DFT results

Cl substituting for Co at the B20 CoSi(001)/O-terminated α-quartz SiO₂(0001) coincidence interface, substituting for Co 0.7 Å from the interface plane, towards the SiO2, one solute atom per 1.54 nm², matched at 8:7 surface cells, rotated by 0°, SiO2 strained by 2.9% and 1.8% by r²SCAN (remark: not checked against measurements; an idealized interface, with no sites tried inside the SiO2; the partner has distorted; the host has moments that may be an artifact; the interface was relaxed in a higher electronic state; the solute relaxes over 1 Å off that site) → energy change on moving the solute from a substitutional site in bulk CoSi to the segregation site -6.52 eV
Sb substituting for Si at the coincidence interface of B20 CoSi(001) with Ta-terminated WC-type TaN(0001), substituting on the most open Si site, one solute atom per 1.54 nm², matched at 8:21 surface cells, rotated by 0°, TaN strained by -0.5% and -1.5% by r²SCAN (remark: not checked against measurements; an idealized interface, with no sites tried inside the TaN; the host has moments that may be an artifact; the interface was relaxed in a higher electronic state) → energy change on moving the solute from a substitutional site in bulk CoSi to the segregation site -1.04 eV